Calculated properties

Within rev-vdW-DF2, orthorhombic ordered GeS₀.₅Se₀.₅ (Amm2) is found to have a volume of 21.6 Å³/atom.
Ta2Nb3C2N3 (Amm2) was studied in LDA, where its volume equals 10.7 Å³/atom.